Calculated properties

Cs3CoH6 (Fm-3m), neutral H vacancy, 30-atom cell, from the pure elements | DFT (PBEsol) | formation energy: 1.2 eV
WMnFe4 (F-43m), neutral W vacancy, 24-atom cell, from the pure elements | TM (remark: doubtful: it includes the strain energy of another functional's geometry) | formation energy: 4.4 eV
Ag₂SnGeTe₄ (Fmm2, orthorhombic), neutral antisite silver on the germanium sublattice, 32-atom cell, from the pure elements | optB88-vdW (remark: doubtful: it includes the strain energy of another functional's geometry) | formation energy: 0.4 eV
Sn₆GeSi₉ (Cm, monoclinic), neutral silicon-site vacancy (site 7 of 9), 48-atom cell, from the pure elements | optPBE-vdW (remark: doubtful: it includes the strain energy of another functional's geometry) | formation energy: -0.8 eV
Ba₃Ti₂SnO₉ (P-3m1, trigonal), neutral barium-site vacancy (site 2 of 2), 30-atom cell, from the pure elements | HSE06 hybrid DFT (remark: doubtful: it includes the strain energy of another functional's geometry) | formation energy: 9.9 eV
HfTi3O8 (Cm), neutral Ti interstitial, 36-atom cell, from the pure elements | r2SCAN+rVV10 | formation energy: -0.2 eV
Nb₁₂InSb₃ (Pmmm, orthorhombic), neutral antisite indium on the niobium sublattice (site 5 of 5), 32-atom cell, from the pure elements | r2SCAN meta-GGA | formation energy: 1.0 eV
Li3Ba2NbN4 (C2/c), neutral Ba vacancy, 60-atom cell, from the pure elements | DFT (PBEsol) | formation energy: 4.6 eV